[r²SCAN] tetragonal Fe4Ni15Ir (P4/mmm, no. 123): magnetization M = 1.22 μB/atom